DFT (r2SCAN) gives CaY₂Zn₉ (R-3m) a nearest neighbours (Zn–Zn) of 2.60 Å, a nearest neighbours (Y–Zn) of 3.11 Å and a nearest neighbours (Ca–Zn) of 3.13 Å.